compound & case & method & remark & mean length of the bonds involved in the stretch [Å] & bond-parallel Cartesian force constant k∥ between the two bonded atoms [eV/Å²] \\
\hline
hydroxylated α-cristobalite SiO2(101) (single silanols, 4.9 OH/nm²) & band of the O-H stretch of OH bonded to Hf (the lower in wavenumber of 2 such; one mode per cell) at the reacting site after the step Hf-O-H* + Ti(OMe)4 → Hf-O-Ti(OMe)3* + MeOH (earlier: HfCl4 binds at O-H and loses Cl as HCl, then H2O replaces the grafted group's Cl with OH, releasing HCl (three times)), 1.6 nm² cell & r2SCAN+rVV10 & the product may have lower forms & 0.962 & 49.6 \\